A defect pair of a fluorine atom occupying an oxygen lattice site and an oxygen vacancy in ZrSiO4 (I41/amd) (charge 0, spin 1/2, about Cs symmetry, nucleus: Si with 2 O at 1.68 Å, with the most spin) was studied in DD-PBE0 on HSE06 geometries (remark: this charge is never the stable one; the isotropic part lacks core polarization), where its isotropic ²⁹Si hyperfine parameter A_iso equals 13.5 MHz and its ²⁹Si dipolar hyperfine coupling T (A∥ = a_iso + 2T) equals -49.1 MHz.
Within DFT (r2SCAN), Mg on Ga's site near the interface of amorphous HfO2 on amorphous InGaZnO4 (3.1 Å into the amorphous InGaZnO4 from interface 1) (remark: one site in one model; a metastable level in HSE06; the glass itself may hold the carrier; includes a wider rearrangement of the stack; the same calculation in HSE06 missed its lab check) is found to have a defect level (0/-1) above E_V of a-InGaZnO4 of 0.67 eV.